Calculated properties

compound; space group; system; method; electron affinity (EA) [eV]
tetragonal AlGaN2(100) slab; #115; 14.1 Å film; r²SCAN; 3.27